Computed values

We ran r2SCAN on hexagonal GePb3Zr5 [P63/mcm, no. 193] and found that its formation energy is -0.57 eV per atom.

When monoclinic Cd2HgS3 [Cc, no. 9] is calculated with r2SCAN+rVV10, the mass density is 5.72 g cm⁻³, the formation energy ΔE_cp relative to the most competing phases is 18 meV/atom and the atomization energy per atom is 2.69 eV per atom.